First-principles data

HSE06 on r2SCAN geometries predicts that a Ga atom (bonded to 4 O at 1.82 to 1.88 Å) in a-InGaZnO4 cooled at a rate of 270 × 10¹² K/s (defect-free, melt-quenched sample 3) (remark: such values missed their lab check; a learned potential made the glass) has a nuclear quadrupole coupling constant C_Q of ⁷¹Ga of -17.0 MHz.